Computed values

Task: estimate the r²SCAN+rVV10 result for CsCu$_2$Mn$_3$Te$_6$ [C2/m].
Answer: nearest neighbours (Cu–Te) 2.56 Å, nearest neighbours (Cu–Mn) 2.65 Å, nearest neighbours (Mn–Te) 2.76 Å and nearest neighbours (Cs–Te) 3.82 Å